DFT results

the gas-phase reaction SiI3OCH3 → SiHI3 + HCHO | transition-state theory on ωB97M(2)//PBE0-D3(BJ) with Lindemann falloff (remark: the same calculation in ωB97M-V missed its lab check on main-group rates) | lg(k/s⁻¹) at 300 °C in 100 Pa of N2 -17.1
OSG network (SiCOH) of composition Si22C22O33H66 with as many CH3 groups as silicon atoms, one CO molecule, bottleneck of one cell, d(center–nearest atom) = 1.36 Å in the unperturbed host, guest–host d_min = 2.55 Å for C···H | transition-state theory on r²SCAN+rVV10 (remark: not checked against measurements; the glass is a bond-switching model; a lower path may be missing; the top is approximate, as no saddle converged; uncertain by an order of magnitude or more; a real film may be far more permeable) | log10 P at 25 °C for that cell (dilute-gas permeability P in mol/(m·s·Pa)) -17.6 | log10 P at 200 °C for that cell (dilute-gas permeability P in mol/(m·s·Pa)) -16.5 | log10 P at 400 °C for that cell (dilute-gas permeability P in mol/(m·s·Pa)) -15.9